Calculated properties

According to HSE06, La on Zr's site next to Si on Zr's site in monoclinic ZrO2 [P21/c] (charge 0, spin 1/2, about C1 symmetry, nucleus: Zr with 7 O at 2.06 to 2.28 Å, 2.19 Å from the atom with the most spin) (remark: a lower, rearranged state exists; the isotropic part is numerically unsure by about 3 MHz; the isotropic part lacks core polarization) has an isotropic hyperfine parameter a for zirconium-91 of 7.04 MHz.
According to PBEsol, K-doped antipolar orthorhombic Pbca Hf0.5Zr0.5O2 with 6.25% K on the cation sites and 4.69% charge-compensating O vacancies on the O sites (no applied stress, one SQS realization with cell contents Hf15Zr15K2O61) (remark: not checked against measurements) has a shortest axis of the pseudocubic unit cell of 4.998 angstrom, an intermediate pseudocubic lattice constant of 5.123 angstrom and a longest pseudocubic lattice parameter of 5.251 angstrom.
According to ωB97M-V/SMD//B3LYP-D4, SnF3-OSn(OH)3 dissolved in water (reactant state, dash marks the bond to be attacked) has a Wiberg bond index (WBI) for the Sn-O bond to the departing group of 0.82, an intrinsic atomic orbital (IAO) charge on the Sn center of 2.23 e, an IAO charge q(O) of the leaving atom of -1.00 e, an E_HOMO of -11.684 eV and an E_LUMO (possibly a diffuse state) of -1.224 eV.
According to transition-state theory on rev-vdW-DF2//r2SCAN+rVV10, the ligand transfer F* + SiCl2(CH3)2 → Cl* + SiFCl(CH3)2, which hands Cl to a top Ga atom (originally bonded to 3 N and 3 F) on GaN(0001) with three F for every four top Ga atoms (in-plane supercell area: 1.40 nm2) (remark: r2SCAN+rVV10 missed its lab check on barriers; a higher saddle may lie on the way; other bonds change too; the polar slab has an unscreened field; the products lie above the transition state) has a log10 of the kinetic constant in s⁻¹ for the adsorbed molecule passing over the barrier at 150 °C of 9.0, a log10 of the kinetic constant in s⁻¹ for the adsorbed molecule passing over the barrier at 250 °C of 9.7 and a log10 of the kinetic constant in s⁻¹ for the adsorbed molecule passing over the barrier at 350 °C of 10.2.
According to ωB97X-D3(BJ), the gas-phase protolysis SiClI3 + HI → SiI4 + HCl has a length of the reacting Si–Cl bond in the first reactant of 2.03 angstrom, a Si–Cl Mayer bond order in the first reactant (reacting bond) of 1.24, a Hirshfeld partial charge on the Si atom of the first reactant of 0.20 e, a length of the reacting H–I bond in the second reactant of 1.61 angstrom and a MBO(H–I) for the reacting bond in the second reactant of 0.99.
At the DD-r2SCAN level, the vacancy–magnesium complex (V_O–Mg_Sc) in cubic Sc2O3 (lowest-energy configuration for each charge state) (remark: its two charges lie on unlike sites or axes; not checked against measurements) shows a (0/+) donor level above the valence band of 4.39 eV, a linear pressure coefficient of ε(+1/0) − E_VBM of -7 meV/GPa and a pressure coefficient of EC − ε(+1/0) of 15 meV/GPa.
At the HSEsol level, the titanium–lutetium complex (Ti_Hf–Lu_Hf) in m-HfO2 (lowest-energy configuration for each charge state) (remark: the supercell may bias an open shell's anisotropy; not checked against measurements) shows a rate of change of formation energy with (001) in-plane biaxial tensile strain at charge 0 of -6 meV/% and a formation energy change per unit tensile strain under [100] uniaxial stress, defect charge 0 of -21 meV/%.
According to LDA on PBEsol geometries, Re randomly substituted for W in cubic W [Im-3m] (25.0 defects per 100 lattice sites) has a g(EF), electronic density of states per atom at the Fermi level of 0.71 states/(eV atom).
At the r2SCAN level, palladium volume diffusion in crystalline fcc rhodium (remark: this method missed its lab check) shows an activation energy of diffusion, Ea, with any defect formation energy included of 3.57 eV.
At the r2SCAN+rVV10 level, the reaction Ge-Se + HF → Ge-F + H-Se of one molecule with one Ge-Se bond in GeSe2 with an amorphous structure (for one 2.56 Å Ge–Se bond chosen for its low-energy transition state, attacked Ge coordinated by 2 Se, leaving Se by 2 Ge, Ge–Se–Ge angle 111°) (remark: not checked against measurements; a learned potential made the glass) shows an energy of the molecular precursor state relative to the gas-phase molecule plus the empty glass of -0.15 eV.
At the rev-vdW-DF2 level, the band of the Ga-O stretch of OH bonded to two Ga (mixed with the In-O stretch of OH bonded to Ga and In; the lower in wavenumber of 2 such; one mode per cell) at the reacting site after the step O-GaMe2* + H2O → O-GaMe(OH)* + CH4 (earlier: GaMe3 binds at O-H and loses Me as CH4) on amorphous InGaZnO4 with 6.9 OH/nm² (slab model with a cell area of 1.2 nm²) (remark: such values missed their lab check in r2SCAN+rVV10; one small patch, and a learned potential made the glass; the product may have lower forms; less sure, as it couples to atoms that were held) shows a vibrational frequency in the harmonic approximation of 398 cm⁻¹.
According to r2SCAN with HSE06 band edges, interstitial Pd in FeSi-type RuSi [P213] (remark: a lower state may be missing; a further charge may be stable; this method missed its lab check) has a highest stable charge state of 0.00 e and a lower end of the stable charge-state range of -1 e.
According to r2SCAN with a full core hole, an O atom (neighbours Zn at 2.09 Å (which has 5 O), In at 2.13 Å (5 O), In at 2.18 Å (6 O), In at 2.19 Å (6 O)) in amorphous indium-zinc oxide (2:1 In:Zn) (defect-free quenched model 3 in its rearranged, lower-energy state, convolved with a 1 eV broadening function, energy axis calibrated on the observed ZnO peak) (remark: not checked against measurements; a learned potential made the glass) has an O K-edge XAS peak cross-section (1st of 3 peaks) of 0.87 Mb, an O K-edge absorption cross section at the 2nd of 3 peaks of 0.86 Mb and a peak absorption cross section σ_peak at the oxygen K edge (3rd peak out of 3) of 0.72 Mb.
According to PBEsol, HfO2 (polar orthorhombic, No. 29) doped with Ba and W on 6.25% and 6.25% of the cation sites respectively (zero pressure, single Hf28Ba2W2O64 SQS realization, uniform (no nucleation or domain walls) switching through the tetragonal phase) (remark: the same calculation in r2SCAN+rVV10 missed its lab check; real films switch at far lower fields) has an intrinsic coercive field for forward switching, from the steepest slope of the energy path of 6.1 MV/cm and an intrinsic Ec from the steepest slope of the path (backward) of 6.8 MV/cm.
According to harmonic transition-state theory on RPBE//rev-vdW-DF2, SiH(CH3)3* → Si(CH3)3* + H* on acac-precovered Mo(110) (2.3 acac/nm²) (1.75 nm² cell, acac: acetylacetonate) (remark: the layer has a lower arrangement that the search missed; may be too fast, as any rise to the separated fragments isn't counted; the reactant is unbound in this method, so this means little) has a log10 of the forward rate constant in s⁻¹ at 200 °C of -5.2, a log10 of the forward rate constant in s⁻¹ at 300 °C of -2.5 and a log10 of the forward rate constant in s⁻¹ at 400 °C of -0.6.
According to HISS + one-dimensional multiphonon theory with HSE06 coupling, the hydrogen–carbon complex (H_i–C_N) in beta-Si3N4 (3-fold Si-coordinated N site, mean distance 1.73 Å, total magnetic moment 0 μB for q = +2 and 1 μB for q = +1, metastable configuration for q = +1) (remark: one charge is never the lowest (negative U); the pair isn't bound at some charges; one vibration describes it poorly; other routes probably dominate; such values missed their lab check badly, and real capture can be far faster) has a σn(T = 300 K) for direct multiphonon capture of an electron at a defect of charge +2 of 5.1e-22 cm².
At the r2SCAN+rVV10 level, a surface Ta atom (bonded to 5 N and H; 0.7 Å below the adsorbate-free surface's top heavy atom) beside intact adsorbed Ta(NMe2)5 on bare cubic TaN(100), distorted (coverage 0.65 per nm²) (remark: the thin slab distorts; the surface is metastable, as it has a lower form; partly dissociated, with a bond stretched by over 18%) shows a min. Ta-N bond distance of 2.13 angstrom, a Ta-N bond length (max) of 2.36 angstrom and a r(Ta-H) of 2.23 angstrom.
At the B3LYP-D4/C-PCM level, the first transition state in the aqueous cleavage of the Si-H bond of Si(CH3)3-H (a cluster model of hydrogen-rich SiC or SiCO) by water (3 further explicit waters, in pure water, direct path with no adduct; at this point: Si-O forms and Si-H breaks) shows a Si–H distance to the leaving group of 2.701 angstrom, an abs(ν_imag) of 286 cm⁻¹, a forming Si–O bond distance of 1.815 angstrom and an angle between the forming bond and the leaving-group bond of 175 deg.
According to LAK on r2SCAN geometries, cubic BN (F-43m) with Ge on 1.56% of the N sites (1.3×10²¹ cm⁻³) (periodic array of neutral dopants, at the undoped r2SCAN lattice, site symmetry 3m, no spin-orbit coupling) (remark: not checked against measurements; another form is close in energy, and other methods may prefer it) has a calculated mean energy of the lowest minority-spin Ge p level in the gap (above the valence band edge) of 1.89 eV, a calculated bottom of the lowest minority-spin Ge p level in the gap (above the valence band edge) of 1.72 eV, a calculated top of the lowest minority-spin Ge p level in the gap (above the valence band edge) of 2.13 eV, a filling of the lowest minority-spin Ge p level in the gap of 100 % and a share on Ge of the lowest minority-spin Ge p level in the gap of 35 %.
At the LDA level, Hf0.5Zr0.5O2:Ce (Pca2₁, Ce on 12.5% of cation sites) (epitaxially strained to the (111) plane of the polar phase at -2% biaxial strain, in its own lowest-energy orientation, single Hf14Zr14Ce4O64 SQS) (remark: not checked against measurements) shows a calculated energy band gap (counting any defect levels) of 2.2 eV.
According to r2SCAN, Be on Ga's site next to Hf on Ga's site in beta-Ga2O3 [C2/m] (in its lowest form at each charge) (remark: not checked against measurements) has a V_rel (q = 0) of -1.1 Å³, a rate of change of formation energy with (001) in-plane biaxial tensile strain at charge 0 of 4 meV/% and a formation energy change per unit tensile strain under [100] uniaxial stress, defect charge 0 of -4 meV/%.
At the r2SCAN level, substitutional rhenium on the aluminum site (Re_Al) in alpha-Al2O3 (charge -2, atom: Al with 6 O at 1.90 to 1.97 Å, 2.5 Å from the defect) shows an Al Bader charge q (ground state) of 2.50 e and a defect-induced change in the Bader charge on aluminum of -0.01 e.
At the HISS level, an S vacancy near the a-HfO2/monolayer-MoS2 interface (1.5 Å into the monolayer MoS2 from interface 2, total charge +1, reaction: H in the S vacancy → the vacancy + H on a nearby anion) (remark: one path at one site in one model; the products have a lower arrangement; not checked against measurements) shows a reverse activation energy of 2.72 eV and a reaction energy of -0.96 eV.
According to TASK on r2SCAN geometries, InAlP2 (space group P-4m2) with 12.5% of the In atoms replaced by Ge (1.4×10²¹ cm⁻³) (long-range-ordered alloy, regularly spaced neutral dopants, constrained to the pristine r2SCAN cell, no SO coupling) (remark: not checked against measurements) has a calculated band center of the majority-spin Ge s states within the gap relative to E_VBM of 1.93 eV, a calculated lower edge of the majority-spin Ge s in-gap level relative to the valence band maximum of 1.66 eV, a calculated highest energy of the majority-spin Ge s-like gap state above the top of the valence band of 2.08 eV, an occupation of the Ge s level in the gap, majority spin of 94 % and a share on Ge of the majority-spin Ge s level in the gap of 29 %.
According to PBEsol + Landauer transport, the Mg-doped (21-31) twin boundary in hcp Ru (taking the place of ruthenium atoms, 3.21 solute atoms per square nanometre) (remark: the same calculation in r2SCAN missed its lab check on pure metals' clean boundaries; the solute changed the boundary's structure; may not be converged) has a change in specific resistance relative to the clean grain boundary of 0.193 fΩ m², an areal resistance of 0.960 fΩ m², a mean electron reflection probability of 59.2 % and an area-normalized Landauer conductance of 0.6159 ×10¹⁵ S/m².
According to HSE06 ΔSCF, an Al atom (bonded to 5 O at 1.78 to 1.98 Å; bonded to the added O; 1.6 Å into the amorphous Al2O3 from the interface) at an As dangling bond (backed by one Al, one Ga and one In) with added OH (charge 0; 0.6 Å into the In0.5Ga0.5As from the interface) in a stack of Al2O3 on In0.5Ga0.5As(001) with As termination (remark: atoms' shifts narrowly missed their lab check; one small model of the interface; the alloy is an ordered stand-in; the frozen core made Al's shifts 12% off in test molecules) has an Al 2p chemical shift relative to the same atom in the absence of the defect of 0.39 eV.
At the ωB97M-V/SMD//B3LYP-D4 level, the aqueous cleavage of the Sn-O bond of Sn(CH3)2(OH)-OSn(OH)2CH3 (a cluster model of a tin-oxo resist) by HF2⁻ (3 further explicit waters, etchant at 1 mol/L, a path on which the metal first binds the new group) (remark: this method missed its lab check; no saddle was found, so a constrained structure stands in for it; includes the metal's uptake of water; the metal may hold too few waters; forms with a further bridge, which can be much lower, were left out) shows an electronic energy at the second saddle point (forming Sn···F bond) with the separated reactants taken as zero of -72.0 kJ mol⁻¹ and a relative electronic energy of TS4 (Sn–O bond breaking, separated reactants set to zero) of -77.2 kJ mol⁻¹.
At the r2SCAN ΔSCF on r2SCAN+rVV10 geometries level, an O atom (in OH; bonded to H, and to 2 Cu of the surface) of the adsorbed product of the step H2O → OH* + H* (H2O dissociates at a bond to H) on bare Cu(110) (coverage 0.93 per nm²) (remark: the product may have lower forms) shows an EB(O 1s) (EF = 0, calibrated to one experimental line) of 530.45 eV.
According to HISS, S on O's site in wurtzite ZnO [P63mc] (net spin 0 μB at charge +2 and 1 μB at charge +1) (remark: one charge is never the lowest (negative U); one vibration describes it poorly; from an extrapolated curve; such barriers missed their lab check, and real ones can be far lower) has a classical barrier to electron trapping by the defect in charge state +2, from configuration-coordinate curves of 0.07 eV, a Marcus barrier for electron capture in charge state +2 of 0.00 eV and a nonradiative hole capture barrier in the Marcus approximation, charge state +1 before capture of 0.37 eV.
According to r2SCAN, vacancy-mediated migration of tin in hexagonal ZrB2 [P6/mmm] (Zr-site species + V_Zr pair, chemical-potential range cut off by elemental precipitation or spontaneous vacancies, stability against other compounds not imposed) (remark: this method missed its lab check; may not be converged with the cell's size; diffusion in real samples may be far faster) has a Q with thermal equilibrium vacancies (Zr-rich limit) of 9.77 eV and a Q with thermal equilibrium vacancies (B-rich limit) of 6.58 eV.
According to r2SCAN, Si3Ge (P-4m2) with Te on 0.521% of the Si sites (1.9×10²⁰ cm⁻³) (ordered alloy, periodic array of neutral dopants, site beside 2 Si and 2 Ge, at the undoped r2SCAN lattice, site symmetry mm2, no spin-orbit coupling) (remark: the same calculation in HSE06 missed its lab check; another form is close in energy, and other methods may prefer it) has an optical effective mass m*_opt from rigidly filling the undoped host's conduction band with as many electrons of 0.432 m_0 and an unscreened free-carrier plasma energy from rigid filling of the undoped host's conduction bands to the same electron concentration of 1.10 eV.
According to BEEF-vdW + harmonic transition-state theory on rescaled rev-vdW-DF2 geometries and vibrations, N in-diffusion at Si/Ti-terminated Ti5Si3(0001) (nitrogen at 2.1 atoms per nm², moving from its lowest energy minimum at depths up to 2.15 Å to its lowest at depths of 2.15 to 4.3 Å) (remark: not checked against measurements) has a log10 k (k in s⁻¹) at 200 °C of -22.4, a log10 k (k in s⁻¹) at 300 °C of -16.2 and a log10 k (k in s⁻¹) at 400 °C of -11.9.